Calculated properties

* monoclinic GaAl2B3N6 in Pm, monoclinic, neutral B_Al (site 1 of 2), vs. pure elements, 24 atoms/cell: GGA-PBEsol energy of formation 0.82 eV
* rhombohedral CaIn2TiO6 in R3, rhombohedral, neutral v_O (3-fold site), vs. pure elements, 40 atoms/cell: r2SCAN+D3(BJ)-ATM (remark: doubtful: it includes the strain energy of another functional's geometry) energy of formation 4.88 eV